{"formula": "thermal ALD of rhodium on Rh(111) from (acetylacetonato)(1,5-cyclooctadiene)rhodium and Al(CH₃)₃", "case": "doses: 10 Pa for 2 s then 100 Pa for 10 s, with 5 s purges, acac: acetylacetonate, cod: 1,5-cyclooctadiene", "xc": "a mean-field microkinetic model on rev-vdW-DF2 (worse than guessing on published processes)", "remark": "this model missed its lab check; the model has no sink for the precursor's carbon, so any that stays limits growth; no growth of Rh, with solid C favoured; that may be false, as this functional puts deposition too far uphill", "net number of Rh atoms deposited per unit area per cycle at 200 °C [atoms/nm²]": 0.00, "net number of Rh atoms deposited per unit area per cycle at 300 °C [atoms/nm²]": 0.00, "net number of Rh atoms deposited per unit area per cycle at 400 °C [atoms/nm²]": 0.00}